DFT results

DFT (r2SCAN) run on tetragonal Cd3SiAs2S2 (space group #115) finished: energy of formation = -0.48 eV/atom
DFT (r2SCAN) run on Mn6Fe4Ge5Si (space group Amm2) finished: volume = 13.4 Å³/atom
DFT (r2SCAN) run on tetragonal AlGeAsO6 (space group #102) finished: density = 5.52 g/cm³, energy above competing phases = 3 meV/atom, cohesive energy = 5.10 eV/atom
DFT (r2SCAN) run on orthorhombic Sc6MgC2O6 (space group #69) finished: density = 3.88 g/cm³, energy above competing phases = 48 meV/atom, cohesive energy = 6.66 eV/atom
an optimally tuned hybrid with spin-orbit coupling run on TiGe7Si8S32 (space group P-4) finished: computed band gap = 3.51 eV
r2SCAN+rVV10 run on monoclinic HfCu2I6 (space group #7) finished: energy of formation = -0.66 eV/atom
the study of a defect (r2SCAN, against HSE06's band edges) run on orthorhombic BeAgNaSiS4 (space group #20), point defect P_S finished: defect's formation energy in mid-gap, under the growth that favours it = 1.40 eV
r2SCAN+rVV10 run on Ta17Se3S4 (space group P4mm) finished: energy of formation = -0.47 eV/atom
hybrid DFT (HSE06) run on cubic caesium niobate (space group #227) finished: computed band gap = 4.36 eV
r2SCAN+rVV10 run on orthorhombic AgBa8Li3Na4Te8F8 (space group #25) finished: volume = 25.7 Å³/atom
DFT (r2SCAN) run on KAg3GaTa3O12 (space group R-3), (02-21) surface finished: surface energy = 0.84 J/m2
HSE06 with spin-orbit coupling run on orthorhombic BiTlO3 (space group #29) finished: share of Rashba's pattern in the conduction edge's spins in HSE06 = 0.00 %, valley splitting of the valence edge in HSE06 = 0.000 meV, excess of the least direct gap over the band gap with spin-orbit coupling in HSE06 = 0.00 eV
hybrid DFT (HSE06) run on triclinic InCuAs2O4BrF (space group #2) finished: computed band gap = 3.14 eV
DFT (r2SCAN) run on orthorhombic Au3Ta16C8Sb3 (space group #44) finished: bulk modulus = 207 GPa
DFT (r2SCAN) run on tetragonal WK4O5 (space group #79) finished: net moment = 0.00 μB/atom
the study of doping limits (r2SCAN+rVV10, against HSE06's band edges) run on trigonal indium(II) selenide (space group #164) finished: p-type doping limit above the valence-band top = -0.48 eV
r2SCAN+rVV10 run on cubic ZnRuLiSb (space group #216), (110)-oriented surface finished: work function = 4.35 eV
r2SCAN+rVV10 run on tetragonal Re2HfN6 (space group #141) finished: volume = 26.7 Å³/atom
r2SCAN+rVV10 run on 2H-barium nickel trioxide (space group #194) finished: net moment = 0.00 μB/atom
hybrid DFT (HSE06) run on monoclinic Ag4TeO5 (space group #15) finished: computed band gap = 0.94 eV
r2SCAN+rVV10 run on Cs3RbTe (space group Pm-3m) finished: density = 2.40 g/cm³, energy above competing phases = 121 meV/atom, cohesive energy = 1.77 eV/atom, states at Fermi level = 0.15 per eV per atom
DFT (r2SCAN) run on tetragonal Ni4Mg6Li29 (space group #139), (001)-oriented surface finished: work function = 2.84 eV
DFT (r2SCAN) run on rhombohedral Au2Ti2C (space group #166), (0001)-oriented surface finished: work function = 3.68 eV
a learned potential, on a structure that the potential relaxed and DFT didn't run on hexagonal Bi4Sn2AlTi9Cs (space group #187) finished: volume by a learned potential, on a structure that it relaxed and DFT didn't = 23.57 Å³ per atom, formation energy by a learned potential, on a structure that it relaxed and DFT didn't = -0.310 eV per atom, energy above rivals by a learned potential, on a structure that it relaxed and DFT didn't = 59 meV per atom
DFT (r2SCAN) run on MnFe4Co2Al (space group Pmma) finished: largest atomic moment = 3.18 μB, magnetisation = 0.00 T, size of the spin polarisation at Fermi level = 0.00 %, lead of parallel spins over the best other order = -14.7 meV per magnetic atom
hybrid DFT (HSE06) run on hexagonal ordered Sn0.5Ge0.5Te0.5S0.5 (space group #186) finished: computed least direct gap = 0.63 eV, computed band gap with spin-orbit coupling = 0.17 eV
DFT (r2SCAN) run on triclinic Mo2Nb2O11 (space group #2) finished: bulk modulus = 131 GPa
r2SCAN+rVV10 run on Cd(OH)Cl (space group R-3m) finished: density = 4.46 g/cm³, energy above competing phases = 81 meV/atom, cohesive energy = 3.21 eV/atom, states at Fermi level = 0.12 per eV per atom
r2SCAN+rVV10 run on CaY2HfSe6 (space group C2/m), element: Se finished: energy of a vacancy of Se in a face = 4.24 eV
DFT (r2SCAN) run on hexagonal Ti3LiNa2As3 (space group #193) finished: density = 4.45 g/cm³, energy above competing phases = 406 meV/atom, cohesive energy = 3.39 eV/atom, states at Fermi level = 0.17 per eV per atom
DFT (r2SCAN) run on LiSrYbAlSbSe2 (space group P63/mmc) finished: bulk modulus = 47 GPa
DFT (r2SCAN) run on monoclinic RhCoTlO4 (space group #11) (remark: the magnetic order is undecided) finished: net moment = 0.00 μB/atom